{"formula": "LiF(100)", "case": "ligand transfer F* + SiF2Cl2 → Cl* + SiF3Cl, which hands Cl to a top Li atom (originally bonded to 5 F), 1.18 nm² cell", "xc": "r2SCAN+rVV10", "zero-point correction to the activation barrier (from the adsorbed state) [eV]": 0.01, "zero-point correction to the transition-state energy (relative to the separated reactants) [eV]": 0.00, "zero-point correction to the adsorption energy before reaction [eV]": -0.01, "zero-point correction to the reaction energy (from the separated reactants to the separated products) [eV]": 0.02}
{"formula": "a-In–Ga–Zn–O with cation ratio In:Ga:Zn = 1:3:2", "case": "Ga atom (bonded to 5 O; 3.56 Å from the defect) at interstitial H (charge +1; as a hydroxyl; nearest metals Ga at 2.3 Å, Ga at 2.4 Å, Zn at 2.5 Å, Zn at 2.9 Å and Ga at 3.1 Å)", "xc": "HSE06 on r2SCAN geometries", "remark": "such values missed their lab check; a learned potential made the glass; includes a lasting rearrangement of the glass", "quadrupole coupling C_Q of ⁷¹Ga [MHz]": 10.8}
{"formula": "first transition state in the aqueous oxidation of the Ge-Si bond of GeH(SiH3)2-SiH3 (a cluster model of SiGe) by H2O2 with NH3", "case": "3 further explicit waters, etchant at 1 mol/L, its parts already together, multistep oxidation; at this point: Si-O forms", "xc": "ωB97M-V/SMD//B3LYP-D4", "Ge-Si Wiberg bond order (bond to the leaving group)": 0.97, "intrinsic atomic orbital charge on the central Ge [e]": -0.12, "intrinsic atomic orbital charge on the leaving Si [e]": 0.50}
{"formula": "a-In–Ga–Zn–O with cation ratio In:Ga:Zn = 4:2:3", "case": "O atom (bonded to 2 In and 2 Zn; 2.99 Å from the defect) at an O vacancy holding one H (charge -1; as H on metal; the missing O was bonded to 2 In and 2 Zn; nearest metals In at 1.7 Å, In at 2.1 Å, Zn at 2.3 Å, Zn at 2.3 Å and In at 3.2 Å)", "xc": "r2SCAN", "remark": "not checked against measurements; a learned potential made the glass; metals trap two of the electrons, and in HSE06 such forms are almost never as stable as charge +1; without the cell's charged background, about 0.2 eV higher per unit of positive charge; with the core hole its sign may differ", "initial-state O 1s binding-energy shift (relative to its element's mean in the defect-free film) [eV]": -0.12, "initial-state O 1s binding-energy shift (relative to the same atom without the defect) [eV]": -0.06}
{"formula": "cyclo[C(O)CHCH₂CHCHCHCHCH] surface species on rhodium (100)", "xc": "r2SCAN+rVV10//rev-vdW-DF2", "remark": "the same calculation in rev-vdW-DF2 missed its lab check", "formation energy (against H2O(g), CH4(g) and H2(g)) [eV]": 6.95}
{"formula": "a-In–Ga–Zn–O with cation ratio In:Ga:Zn = 2:1:3", "case": "In atom (bonded to 6 O; 3.21 Å from the defect) at interstitial H (charge -1; as H on metal; nearest metals Zn at 1.7 Å, In at 1.8 Å, Zn at 2.7 Å, Zn at 2.8 Å and Zn at 3.0 Å)", "xc": "LAK on r2SCAN geometries", "remark": "such values missed their lab check, which had only other elements; a learned potential made the glass; usually not the lowest form at this charge; includes a lasting rearrangement of the glass", "quadrupole coupling C_Q of ¹¹⁵In [MHz]": 89}
{"formula": "H₂O₂-induced Si–C bond oxidation in aqueous medium for a cluster mimicking low-k SiOC:H (Si(OSiH₃)(OH)₂-CH₃)", "case": "stepwise oxidation mechanism, 3 additional explicit waters, etchant concentration 1 mol/L", "xc": "ωB97M-V/SMD//B3LYP-D4", "remark": "this method missed its lab check; probably too high, as this functional overestimates saddles with a long O-O bond", "electronic energy of the second transition state relative to the separated reactants (C-O forms, Si-C breaks and O-O breaks) [kJ/mol]": 107.2}
{"formula": "diamond cubic Si", "sg": "Fd-3m", "case": "interstitial Pd, neutral", "xc": "HSE06", "distance from Pd to Si (the 4 nearest Si) [Å]": 2.45, "distance from Pd to Si (the 5th to 10th nearest Si) [Å]": 2.74}